DFT results

We ran PET-OMat-S (machine-learned potential) on a Ga$_{4}$BAs$_{4}$Sb(11$\bar{2}$0) slab (R3m, rhombohedral) (7.9 Å thick layer) and found that its surface energy per unit area is 0.33 J/m2.

We ran hybrid DFT (HSE06) on a RaAgSF(100) slab (P4/nmm, tetragonal) (8.6 Å thick layer) and found that its calculated smallest valence-to-conduction band gap at the same k-point is 2.435 eV.

When a K$_{2}$HOBr(100) slab (P2$_{1}$/m, monoclinic) (19.0 Å thick layer) is calculated with SG4, the E$_{vac}$ − E$_{VBM}$ is 4.29 eV.

When a neutral O interstitial in Sc4ZrCu (P4/mmm) (24-atom cell, from the pure elements) is calculated with DFT (r2SCAN), the formation enthalpy is -6.41 eV.

We ran optB88-vdW on a sheet of HfSnPtSe6 (R3) (1 layer) and found that its E$_{vac}$ − E$_{VBM}$ is 5.91 eV.

When a neutral Ta vacancy defect ($\mathrm{Vac_{Ta}}$) (15-fold site) in Ta-Co compound Ta$_{4}$Co$_{3}$ (P6/mmm, hexagonal) (in the cobalt-rich limit, using a cell of 28 atoms) is calculated with DFT (r2SCAN), the formation enthalpy is 3.63 eV.

We ran WC on an InGaNAs(11$\bar{2}$0) slab (P3m1, trigonal) (5.6 Å thick layer) (remark: doubtful: it includes the strain energy of another functional's geometry) and found that its surface energy per unit area is 0.77 J/m2.

When TaCoTe$_{5}$ (tantalum cobalt telluride) (Cmcm, orthorhombic) is calculated with DFT (PBEsol) (remark: doubtful: it includes the strain energy of another functional's geometry), the formation energy per atom is -0.18 eV per atom.